Computed values

With DFT-r2SCAN, we obtain for Si4CGe3 (P1) a N(E) within ~0.4 eV of EF of 0.062 states/eV per atom.